crystal  space group  functional  result
CaPt₄Au₈  I4/mmm, no. 139  r²SCAN  elastic stiffness constant C11 195 GPa; elastic stiffness constant C12 72.2 GPa; elastic stiffness constant C13 105 GPa; elastic stiffness constant C33 173 GPa; elastic stiffness constant C44 46.2 GPa; elastic stiffness constant C66 9.1 GPa
C₈H₉FN₆O  P1̄, no. 2  HSE  computed direct gap E_g^dir 4.16 eV; computed energy gap including spin-orbit interaction 4.01 eV